Computed values

compound & case & theory & remark & EB of occupied level 15 (numbered from the HOMO, degenerate levels grouped) [eV] & EB of occupied level 16 (numbered from the HOMO, degenerate levels grouped) [eV] \\
\hline
gaseous SOF4 & name: thionyl tetrafluoride & G0W0@ωB97X-D3(BJ)//ωB97X-D3(BJ) & not checked against measurements & 39.2 & 40.7 \\